Calculated properties

Formula; Symmetry; System; Functional; Remark; Result
gaseous GaMe2I⁺; -; doublet, cation of: iododimethylgallium; ωB97X-D3(BJ); -; "Hirshfeld charge on the Ga atom 0.62 e; Hirshfeld charge on each methyl ligand -0.01 e; Hirshfeld charge on the I atom 0.40 e; Hirshfeld spin population on the Ga atom 0.01; Hirshfeld spin population on each methyl ligand 0.02; Hirshfeld spin population on the I atom 0.95"
Σ11 (113)[1-10] symmetric tilt grain boundary in rock-salt TaC; -; -; LAK + Landauer transport; the same calculation in r2SCAN missed its lab check on pure metals' clean boundaries; "specific resistance 0.911 fΩ m²; mean electron reflection probability 49.4 %; Landauer conductance per area 0.5425 ×10¹⁵ S/m²"
perovskite CaZrO3; -; (110) film at +2% biaxial strain, space group Pnma, pseudocubic axes a ≤ b, single domain at 0 K and fixed strain; DFT-PBEsol; not checked against measurements; "mean static permittivity 53.8; static permittivity normal to the film 32.4; static permittivity along a 31.7; static permittivity along b 31.7; static permittivity along c 98.0"
2×1-reconstructed silicon (100) surface with each dimer capped by one OH and one H, every OH at the same end along the row; -; reaction O-H* + SiH(NMe2)3 → O-SiH(NMe2)2* + HNMe2 (first ligand exchange), 1.18 nm² cell; HSE06-D3(BJ)//r2SCAN+rVV10; its k-points omit Γ, so the gap may be too wide; "computed gap of the thin slab with its surface states (before the step) 1.99 eV; highest occupied level of the slab (before the step, relative to vacuum) -5.25 eV; lowest unoccupied level of the slab (before the step, relative to vacuum) -3.26 eV; computed gap of the thin slab with its surface states (at the transition state) 1.95 eV; computed gap of the thin slab with its surface states (after the step, with any gaseous product gone) 1.99 eV; highest occupied level of the slab (after the step, with any gaseous product gone, relative to vacuum) -4.79 eV"
reaction of H2O with Si(OH)3(NHSiF3) in water to give SiF3(NH2) and Si(OH)4; -; undissociated molecules at 1 mol/L in pure water, no explicit solvent; ωB97M-V/SMD//B3LYP-D4; checked against only a few measurements; "Gibbs energy of reaction at 25 °C -44.6 kJ/mol; electronic energy of reaction -26.2 kJ/mol"
magnesium-doped TiO2 in the rutile phase (1 Mg replacing Ti, 1 Mg interstitial, 8-f.u. cell); -; lowest arrangement found, stress-free, space group P1, the ideal rutile cell's axes a ≤ b; r2SCAN+rVV10; not checked against measurements; "lattice constant a 4.887 Å; lattice constant b 4.980 Å; lattice constant c 2.886 Å; volume per formula unit 34.88 Å³; largest deviation of a cell angle from 90° 6.6 degrees"
the gas-phase dissociative ionization e⁻ + Ti(NH2)4 → Ti(NH2)3⁺ + NH2 + 2 e⁻; -; -; PBE0-D3(BJ)//ωB97X-D3(BJ); not checked against measurements; thermochemical threshold energy at 0 K 9.89 eV
F transfer from adsorbed SiH2F to the Mo/Si-terminated tetragonal MoSi2(110) surface to give SiH2* and F*; -; -; rev-vdW-DF2; -; "F-Si distance in the transition state (breaking bond) 2.94 Å; magnitude of the transition state's imaginary frequency (rigid slab) 82 cm-1; net Bader charge on the adsorbate in the transition state -0.81 e; zero-point correction to the forward barrier -0.05 eV"
bare RuAl(110); -; "C atom (bonded to 3 H and N; one of 6 alike) of intact adsorbed Ta(NMe2)5, coverage 1.00 per nm²"; r2SCAN on r2SCAN+rVV10 geometries; at best metastable, as a reacted form is lower; "Bader charge of C (ground state) 0.29 e; Bader charge of C (with the core hole, counting its charge) -0.79 e; adsorbate's gain of Bader electrons with the core hole (which overstates the charge transfer) 0.64; range of the initial-state C 1s shifts over the like atoms (highest less lowest) 0.08 eV"
gas-phase ion-pair formation e⁻ + MnMe → Mn⁺ + CH3⁻ + e⁻; -; -; r2SCAN-D4//ωB97X-D3(BJ); "not checked against measurements; a ground state's spin is unsure"; thermochemical threshold energy at 0 K 8.75 eV
monoclinic Hf0.5Zr0.5O2, space group P21/c, doped with gadolinium (6.25% of cation sites) and containing 1.56% compensating oxygen vacancies; -; stress-free, one quasi-random Hf15Zr15Gd2O63 cell; r2SCAN+rVV10; -; "density 7.904 g/cm³; effective polar phonon frequency 342 cm-1"
gas-phase reaction NbF5(NHMe2) → NbF5 + HNMe2; -; -; CCSD(T)//PBE0-D3(BJ); not checked against measurements; bond dissociation enthalpy at 298 K 144.4 kJ/mol
As dangling bond (backed by two Ga and one As) near the interface of Al2O3 on As-terminated GaAs(001); -; 1.2 Å into the GaAs from interface 1, the upper As-terminated (001) face of GaAs against Al2O3, total charge 0, reaction: As• + H2 → As-H + H; LC-ωPBE; "one path at one site in one model; the dangling bond's spin starts on another atom; the released atom ends up bonded, not free; not checked against measurements"; "energy of the initial state relative to the neutral dangling bond alone and H2 in the gas -0.39 eV; energy of the final state relative to the neutral dangling bond alone and H2 in the gas -0.53 eV; reaction energy from separated reactants to separated products 1.45 eV"
the reaction CH3C(O)NC* → CH3* + CNCO* on Co(0001); -; -; harmonic transition-state theory on rev-vdW-DF2; this method missed its lab check on barriers; "log10 of the forward rate constant in s⁻¹ (200 °C) -6.2; log10 of the forward rate constant in s⁻¹ (300 °C) -2.9; log10 of the forward rate constant in s⁻¹ (400 °C) -0.6; log10 of the backward rate constant in s⁻¹ (300 °C, per site at unit coverages) 1.3"
CH3CH2CH2CH3 on a C54 TiSi2(131) surface terminated by both Si and Ti atoms (indexed with a < b < c); -; -; RPBE//rev-vdW-DF2; the same calculation in rev-vdW-DF2 missed its lab check; "adsorption energy (negative if bound) 0.15 eV; formation energy (against CH4(g) and H2(g)) 2.53 eV"
H-decorated O vacancy near the interface of amorphous SiO2 on amorphous InGaZnO4 (interface model 2); -; 2.3 Å into the amorphous InGaZnO4 from interface 1; DFT-HSE06; "one site in one model; shallow levels aren't counted; the passivant doesn't stay bonded at the defect; a nearby site is lower; a lower state of another sort isn't counted; includes a wider rearrangement of the stack"; stable charge across the gap of amorphous InGaZnO4 3 e
non-crystalline ZrO2 layer over a non-crystalline Al2O3 underlayer; -; "Al atom (bonded to 4 O at 1.73 to 1.75 Å; 5.6 Å into the amorphous Al2O3 from the interface) in a stack"; r2SCAN ΔSCF on HSE06 geometries; "atoms' shifts narrowly missed their lab check; one small model of the interface; the frozen core made Al's shifts 12% off in test molecules"; core-level Al 2p binding-energy shift (relative to the mean line inside the amorphous Al2O3) -0.31 eV
zinc blende aluminum arsenide; F-43m; Mn substituting for Al (Mn_Al); DFT-HSE06; "a charge may not be stable; this method missed its lab check"; highest stable charge 1 e
cubic rhodium aluminide (RhAl); Pm-3m; freestanding 1.05-nm-thick (110)-oriented thin film, 5 atomic layers, with 8 Cl atoms/nm² adsorbed in an ordered layer on the top face, 300 K, current along [1-10]; PBEsol on rescaled r2SCAN geometries; "not checked against measurements; the adsorbed atoms are so close that they probably repel and overlap"; "ballistic conductance per width (Fermi level shifted by -0.2 eV) 5.13 G₀/nm; ballistic conductance per width (Fermi level shifted by -0.1 eV) 5.01 G₀/nm; ballistic conductance per width (Fermi level shifted by +0.1 eV) 4.51 G₀/nm; ballistic conductance per width (Fermi level shifted by +0.2 eV) 4.37 G₀/nm"
cubic cadmium sulfide; F-43m; Zn substituting for Cd (Zn_Cd), with the pure elements as reservoirs; DFT-HSE06; not checked against measurements; "formation energy with Fermi level in mid gap -0.31 eV; most stable charge with Fermi level in mid gap 0.00 e; formation energy with Fermi level at valence band top (charge 0) -0.31 eV"
the Σ3 (110) twist grain boundary in diamond-cubic Ge; -; -; DFT-HSE06; not checked against measurements; work of separation 1.77 J/m²
low-density a-InGaZnO4 model with ρ = 5.53 g·cm⁻³; -; "O atom (bonded to 3 In and 1 Ga; to 3 In without the defect; 3.89 Å from the defect) at an O vacancy (charge 0; the missing O was bonded to 1 In, 1 Ga and 2 Zn; nearest metals In at 1.9 Å, Zn at 2.0 Å, Zn at 2.2 Å, Ga at 2.3 Å and Zn at 3.6 Å)"; DFT-r2SCAN; "such values missed their lab check; a learned potential made the glass"; "quadrupole coupling C_Q of ¹⁷O 3.31 MHz; field-gradient asymmetry η 0.79"
amorphous phase of In-Ga-Zn-O with 1:3:2 cation stoichiometry; -; "H atom (of a hydroxyl; nearest O at 1.000 and 1.54 Å; its O has Zn at 2.00 Å (which has 4 O), Zn at 2.06 Å (4 O), In at 2.26 Å (5 O)) at interstitial H (charge +1; as a hydroxyl; nearest metals Zn at 2.5 Å, In at 2.5 Å, Ga at 2.5 Å, Zn at 2.6 Å and In at 2.7 Å)"; HSE06 on r2SCAN geometries; "such values missed their lab check, which had only other elements; a learned potential made the glass"; "quadrupole coupling C_Q of ²H 0.185 MHz; field-gradient asymmetry η 0.06"
amorphous In-Zn mixed oxide with a molar In-to-Zn ratio of 2:1; -; O atom (bonded to 3 In and 1 Zn at 1.99 to 2.21 Å), defect-free, quenched sample 1; LAK on r2SCAN geometries; "such values missed their lab check; a learned potential made the glass"; quadrupole coupling C_Q of ¹⁷O 1.69 MHz